DFT results

## CaCu2SnGeTe4 (space group R3m)
r2SCAN meta-GGA results
high-frequency dielectric constant: 20.51

## CuAgAsP3 (space group P-1)
r²SCAN+rVV10 results
magnetic moment per atom: 0.0 μB per atom